First-principles data

Compound, System, Theory, Zn effective coordination number, Mean bond length at Zn sites [Å], Sc effective coordination number, Mean bond length at Sc sites [Å], O effective coordination number, Mean bond length at O sites [Å]
"cubic rocksalt (B1) ZnO doped with scandium on 8.33% of the cation sites, charge-balanced by vacancies on 4.17% of the cation sites", "stress-free, one quasi-random Zn42Sc4O48 cell", r²SCAN+rVV10, 5.9, 2.125, 5.8, 2.104, 5.7, 2.124